DFT results

formula, space group, system, functional, remark, result
TiAl2, Cmmm, pressure: 4.5 GPa, DFT (PBEsol), -, mean density of states in a window of roughly ±0.2 eV centred on E_F 0.430 states/eV per atom
Co6Rh, C2/m, -, r2SCAN meta-GGA, -, mean density of states in a window of roughly ±0.2 eV centred on E_F 0.769 states/eV per atom; electron spin polarization in an energy window around E_F -64.56 %; highest spin moment of any atom 1.989 μB
GeSb2Se2Te2, R-3m, pressure: 2 GPa, DFT (PBEsol), -, mean density of states in a window of roughly ±0.2 eV centred on E_F 0.432 states/eV per atom
LaO2, P4_2/mnm, -, rSCAN, "doubtful: a missing or small moment may come from starting with too little spin, or none", mean density of states in a window of roughly ±0.2 eV centred on E_F 0.295 states/eV per atom
Sc2Pt3Pd3, Pmmm, -, DFT (PBEsol), -, mean density of states in a window of roughly ±0.2 eV centred on E_F 0.807 states/eV per atom
YNiCuZn, R3m, -, SOGGA11, -, mean density of states in a window of roughly ±0.2 eV centred on E_F 0.612 states/eV per atom; average Fermi velocity 4.956 10⁵ m/s
Ca2Au5Al2, P4/mmm, -, rSCAN, doubtful, mean density of states in a window of roughly ±0.2 eV centred on E_F 0.396 states/eV per atom
IrAl2, Fm-3m, uniaxial strain ∥ [111]: -1%, WC, -, mean density of states in a window of roughly ±0.2 eV centred on E_F 0.417 states/eV per atom; average Fermi velocity 8.490 10⁵ m/s